First-principles data

Compound  System  Theory  Remark  Result
proton dissociation step [Y(C₂H₃O₂)(H₂O)₆]^2+ <=> [Y(C₂H₃O₂)(OH)(H₂O)₅]^+ + H^+ in water  ligand, in any protonation state: acetate  r2SCAN-D4/SMD//B3LYP-D4 with no outer waters and a literature proton hydration energy  the same calculation in ωB97M-V/SMD missed its lab check; the method's mean absolute error on like measurements is 4.0 log units  pKa (25 °C) 8.3
In-Y co-doped wurtzite AlN with 8.33% In and 8.33% Y on the cation sites  fully relaxed, one Al₄₀In₄Y₄N₄₈ SQS, uniform switching through the layered hexagonal (P6_3/mmc) structure  HSE06 on r2SCAN+rVV10 geometries  not checked against measurements  transition-state energy for polarization switching, relative to the initial polar state 260.5 meV per formula unit